We ran r2SCAN+rVV10 on In3As2Te (No. 164) and found that its shear modulus μ is 39 GPa and its Young's modulus is 98 GPa.
When CoAuO2 (P63/mmc) is calculated with r2SCAN+U, the shear modulus μ is 77 GPa and the Young's modulus is 206 GPa.